PBE gives zinc-blende ZnS [F-43m] an energy relative to the P63mc (form 1) structure of -0.58 meV/atom.
r2SCAN+D3(BJ) gives moissanite-6H (SiC) (initially P63mc, polymorph 2) (remark: doubtful: it includes the strain energy of another functional's geometry) an energy relative to the P63mc (form 1) structure of -0.08 meV/atom.